r2SCAN gives the Rh4Zn2Ga3(0 0 1) surface (I4/mmm) a γ_surf of 0.96 J/m2.
r2SCAN gives the ScMnPd2(1 1 0) surface (P4/mmm) a γ_surf of 1.32 J/m2.
r2SCAN predicts that the YTcRu(0 1 1) surface (Cmcm) has a γ_surf of 2.03 J/m2.
r2SCAN predicts that the Ti5CS4(01-12) surface (R-3m) has a γ_surf of 1.60 J/m2.